Calculated properties

Calculations on substitutional lead on the tin site (next to 2 Si and 2 Sn) in Sn$_4$Ge$_3$Si$_5$ (Pm, no. 6) (1/8 substitution) with WC (remark: doubtful: it includes the strain energy of another functional's geometry) yield a substitution energy of 0.66 eV. Calculations on WC-type TaN with AM05 yield a density of states within about 0.4 eV of the Fermi level of 0.066 states/eV per atom. With HSE12s, we obtain for HfZr$_2$S$_2$Te$_2$Se$_2$ (Cm, no. 8) a density of states within about 0.4 eV of the Fermi level of 0.118 states/eV per atom. Calculations on substitutional potassium on the strontium site in SrPtAs (I4$_1$md, no. 109) (1/10 substitution) with MACE-MPA-0 (machine-learned potential) yield a substitution energy of 1.97 eV. With r2SCAN, we obtain for the (11-20) Mg$_2$Pb$_2$SnS$_5$ surface (R-3m, no. 166) (7.9 Å slab) an electron affinity of 3.18 eV. With HSEsol, we obtain for neutral antisite titanium on the zirconium sublattice (next to 1 Ge and 4 Si) in Zr$_2$Ti$_2$GeSi (P4mm, no. 99) (supercell size: 24 atoms) a density of states within about 0.4 eV of the Fermi level of 0.640 states/eV per atom. Calculations on TiSn$_4$S$_9$Se (Cm, no. 8) with PET-OMat-S+D3(BJ) (machine-learned potential) yield a volume of 22.2 Å³ per atom. Calculations on substitutional gallium on the germanium site (next to 6 Pd and 3 Pt) in PdPtGe (P31m, no. 157) (1/9 substitution) with r2SCAN yield a lattice constant a of 6.589 Å, a lattice constant c of 3.676 Å, a mean distance from the doped site to its 9 nearest neighbours of 2.639 Å and a change in volume per atom of -0.103 %. Calculations on a neutral Ru vacancy (site 3 of 3) in Sc4Ru3Pd (P4/mmm) (32-atom cell, from the pure elements) with PET-OMAD-S (machine-learned potential) yield a formation energy of 1.49 eV. With r2SCAN+D3(BJ)-ATM, we obtain for a neutral native indium interstitial in Cu$_6$InO$_8$Cl (Fm-3m, no. 225) (supercell size: 32 atoms) a density of states within about 0.4 eV of the Fermi level of 0.380 states/eV per atom. Calculations on ThCr2Si2-type BaRu$_2$As$_2$ with r2SCAN yield a volume of 21.5 Å³ per atom. With r2SCAN, we obtain for the (100) CaIr$_2$SiGe surface (I4mm, no. 107) (4.1 Å slab) a density of states within about 0.2 eV of the Fermi level of 0.619 states/eV per atom. With DD-PBE0, we obtain for AlB$_4$N$_5$ (Imm2, no. 44) a theoretical widest gap near the Fermi level of 5.160 eV and a theoretical gap between filled and empty levels of 5.160 eV. Calculations on substitutional lead on the tin site in SrSnO$_3$ (R-3c, no. 167) (1/8 substitution) with PBEsol yield a substitution energy of 2.81 eV. With HSE06, we obtain for the (001) NbIr surface (P2$_1$/m, no. 11) (9.8 Å slab) a work function of 4.04 eV. Calculations on AuAlSe$_2$ (C2/m, no. 12) with r2SCAN yield a bulk modulus of 69 GPa.